Calculated properties

Compound & Space group & Case & Functional & Remark & Quadrupole coupling eQVzz/h of ¹¹⁵In [MHz] & Net spin on the atom (in its Voronoi cell) [electrons] \\
\hline
c-In$_{2}$O$_{3}$ & - & O$_\text{i}$, charge -1, spin 1/2, about C1 symmetry, nucleus: In with 7 O at 2.15 to 2.33 Å, 2.15 Å from the atom with the most spin & PBEsol on HSE06 geometries & this charge is never the stable one & 132 & -0.003 \\
InGaZnO4 & P2/m & N on O's site, Ga and Zn ordered in rows, charge +1, spin 1, on the O site with 2 Ga and 2 Zn at a mean 1.99 Å, about Cs symmetry, nucleus: In with 6 O at 2.14 to 2.21 Å, 4.59 Å from the atom with the most spin, mean of 2 alike & r²SCAN on HSE06 geometries & this charge is never the stable one & 137 & 0.000 \\